Computed values

1. wurtzite gallium(III) nitride (P6_3mc, hexagonal), complex formed by a scandium-for-gallium substitution and a fluorine-for-nitrogen substitution, spin state with total moment 1 μB for defect charge +1 and 0 μB for defect charge 0: DFT-r2SCAN (remark: one charge is never the lowest (negative U); it has rearranged away from the named sites; such energies were too low in their lab check) Franck-Condon photoionization energy for electron release from charge 0 1.73 eV, vertical optical emission energy, defect to valence band, charge 0 before capture 0.64 eV
2. zinc-blende indium(III) phosphide (F-43m, cubic), palladium-for-indium substitution, spin state with total moment 2 μB for defect charge -1 and 1 μB for defect charge -2: DFT-r2SCAN (remark: the spin is unsure; one charge would lose its carrier to a band; such energies were too low in their lab check) Franck-Condon photoionization energy for electron release from charge -2 0.15 eV, vertical optical emission energy, defect to valence band, charge -2 before capture 0.88 eV
3. cubic yttrium(III) oxide, germanium-for-yttrium substitution, 6-fold O-coordinated Y site, mean distance 2.28 Å, total magnetic moment 0 μB for q = +1 and 1 μB for q = 0: DFT-r2SCAN (remark: one charge is never the lowest (negative U); such energies were too low in their lab check) Franck-Condon photoionization energy for electron release from charge 0 3.52 eV
4. ordered Hf0.5Zr0.5O2 (Pc, monoclinic), complex formed by a vacancy on the zirconium sublattice and a vacancy on the oxygen sublattice, O position, neighbour shell 1 Hf + 2 Zr averaging 2.11 Å, spin moment 0 μB at q = 0, 1 μB at q = -1: HISS (remark: one charge is never the lowest (negative U); the host also self-traps holes; such values missed their lab check) vertical photoionization energy for hole emission from charge state 0 6.41 eV
5. 4H-carborundum (P6_3mc, hexagonal), complex formed by the hydrogen interstitial and an arsenic-for-silicon substitution, Si k-site, spin moment 0 μB at q = +2, 1 μB at q = +1, not the ground-state structure at q = +2 but a metastable one: DFT-r2SCAN (remark: one charge is never the lowest (negative U); the pair isn't bound at some charges; such energies were too low in their lab check) Franck-Condon photoionization energy for electron release from charge +1 2.60 eV
6. rutile stannic oxide (P4_2/mnm, tetragonal), gold-for-tin substitution, spin state with total moment 0 μB for defect charge +1 and 1 μB for defect charge 0: DFT-r2SCAN (remark: such energies were too low in their lab check) Franck-Condon photoionization energy for electron release from charge 0 1.60 eV, vertical optical emission energy, defect to valence band, charge 0 before capture 0.17 eV
7. m-zirconium oxide, magnesium-for-zirconium substitution, spin state with total moment 1 μB for defect charge +1 and 0 μB for defect charge 0: DD-r2SCAN (remark: the same atoms are lower as another defect; the host also self-traps holes; such values missed their lab check) vertical photoionization energy for hole emission from charge state +1 2.70 eV
8. wurtzite AlN (P63mc), B on Al's site next to a vacancy of N, net spin 1 μB at charge 0 and 0 μB at charge -1: DD-r2SCAN (remark: a lower electronic state was found; such values missed their lab check) Franck-Condon photoionization energy for electron release from charge -1 3.18 eV, vertical optical emission energy, defect to valence band, charge -1 before capture 3.47 eV
9. α-germanium, tungsten on a lattice site, spin state with total moment 2 μB for defect charge 0 and 1 μB for defect charge -1: DD-r2SCAN (remark: the spin is unsure; such values missed their lab check) Franck-Condon photoionization energy for electron release from charge -1 0.07 eV, vertical optical emission energy, defect to valence band, charge -1 before capture 0.63 eV
10. zinc-blende gallium(III) arsenide (F-43m, cubic), complex formed by a vacancy on the gallium sublattice and a silicon-for-arsenic substitution, spin state with total moment 0 μB for defect charge -2 and 1 μB for defect charge -3: DFT-HSE06 (remark: the pair isn't bound at some charges; such energies were too low in their lab check) Franck-Condon photoionization energy for electron release from charge -3 0.34 eV, vertical optical emission energy, defect to valence band, charge -3 before capture 1.01 eV, vertical photoionization energy for hole emission from charge state -2 1.32 eV
11. wurtzite beryllia (P6_3mc, hexagonal), boron-for-beryllium substitution, spin-polarized, total moment 1 μB at charge state -2 and 0 μB at charge state -3, not the lowest-energy structure but a metastable one at charge state -3: DFT-r2SCAN (remark: it has rearranged away from the named sites; one charge is never the lowest (negative U); such energies were too low in their lab check) Franck-Condon photoionization energy for electron release from charge -3 3.00 eV, vertical optical emission energy, defect to valence band, charge -3 before capture 5.56 eV
12. monoclinic gallia, rhodium-for-gallium substitution, 6-fold O-coordinated Ga site, mean distance 2.00 Å, total magnetic moment 2 μB for q = +2 and 1 μB for q = +1: DFT-r2SCAN (remark: one charge would lose its carrier to a band; the host also self-traps holes; such energies were too low in their lab check) vertical photoionization energy for hole emission from charge state +2 0.52 eV